First-principles data

We ran HSE06-D3(BJ)//r²SCAN+rVV10 on the etch step (*Si)3SiF + NF3(g) → (*Si)2SiF2 + *Si(NF2) (NF3 breaking the Si-Si back bond) on Si(111), with one F on each top Si atom (1.15 nm² cell) (remark: r2SCAN+rVV10 missed its lab check on barriers; a lower path may exist; a structure isn't fully relaxed; its electronic state is in doubt; the path was followed in a higher electronic state; the saddle covers only part of the step) and found that its reverse barrier height referenced to an intermediate is 1.64 eV.